{"formula": "lithium zinc aluminum sulfide (Li3ZnAlS4)", "sg": "C2221", "xc": "r2SCANh", "E_f [eV atom⁻¹]": -1.4}
{"formula": "Fr5Cu4O7(O2)", "sg": "P1", "xc": "DFT (r2SCAN)", "remark": "the magnetic order is undecided", "site magnetic moment (max.) [μB]": 0.28, "J_s [T]": 0.03, "absolute spin polarisation at the Fermi level [%]": 95, "energy advantage of parallel spin alignment over the best alternative arrangement [meV per magnetic atom]": 0.0}
{"formula": "NbBAs", "sg": "P63/mmc", "xc": "DFT (PBE)", "E_f [eV atom⁻¹]": 0.6}
{"formula": "GdLuAu2 intermetallic", "sg": "Fm-3m", "xc": "DFT (r2SCAN)", "average volume per atom [A^3/atom]": 23}
{"formula": "barium manganese nitride (BaMnN3)", "sg": "Pbcm", "xc": "DFT (r2SCAN)", "average volume per atom [A^3/atom]": 16}
{"formula": "KAg(CO3)F", "sg": "Ima2", "xc": "r2SCAN linear response", "magnon band width W_mag (linear-response method) [meV]": 194, "Weiss constant θ from linear-response J_ij [K]": -181, "magnon velocity from linear response [km/s]": 126.5}
{"formula": "lithium copper sulfide (Li2Cu5S5)", "sg": "P3m1", "case": "no spin", "xc": "DFT (r2SCAN)", "average volume per atom [A^3/atom]": 16}
{"formula": "Li2MoTcO6", "sg": "R3", "xc": "DFT (r2SCAN)", "average volume per atom [A^3/atom]": 10}
{"formula": "zinc aluminum technetium selenide (ZnAl4TcSe8)", "sg": "P-4", "xc": "r2SCAN+rVV10", "E_f [eV atom⁻¹]": -0.8}
{"formula": "manganese tribromide (MnBr3)", "sg": "R-3c", "xc": "r2SCAN+U", "E_f [eV atom⁻¹]": -0.8}
{"formula": "NaPbP2Se6", "sg": "Pc", "xc": "DFT (r2SCAN)", "density [g/cc]": 4.91, "E_compound − E_competing phases [meV atom⁻¹]": 54, "energy of cohesion [eV atom⁻¹]": 3.01, "total density of states (TDOS) at E_F [per eV per atom]": 0.71}
{"formula": "scandium tantalum boride (ScTaB4)", "sg": "Pmmm", "xc": "DFT (r2SCAN)", "E_f [eV atom⁻¹]": -0.9}
{"formula": "Mn4Pt5Ga2 intermetallic", "sg": "P4mm", "case": "double counting: fixed, kelvin: 600", "xc": "PBEsol+DMFT at 600 K with a fixed double counting", "spectral weight on magnetic ions normalised to the total at the poorer edge of the DMFT energy gap, assigned 0 if there is no gap or a broad band sets it [%]": 0.0}
{"formula": "K2SnTeO6", "sg": "P-31c", "xc": "r2SCAN+rVV10", "magnetic moment per atom [μ_B/atom]": 0.0}
{"formula": "Nd3Fe2Ni9B4", "sg": "P6/mmm", "xc": "DFT (r2SCAN)", "density [g/cc]": 8.25, "total density of states (TDOS) at E_F [per eV per atom]": 0.476}
{"formula": "cesium silver gallium fluoride (Cs2AgGaF6)", "sg": "Fm-3m", "xc": "DFT (r2SCAN)", "magnetic moment per atom [μ_B/atom]": 0.0}